DFT results

Q: What does PBE+D3 give for the (11-20) surface plane of AgCuCl2 (P3m1, #156) (7.9 Å thick layer)?
A: The EA is 4.09 eV.

Q: What does DFT (r2SCAN) give for Al5PAs4 (R3m, #160) (remark: doubtful: it includes the strain energy of another functional's geometry)?
A: The formation energy per atom is -0.65 eV per atom.